[hybrid DFT (HSE06)] CaO₅Sn₂ in C2/c: average distance from the Sn site to the atoms in its nearest-neighbour shell = 2.011 Å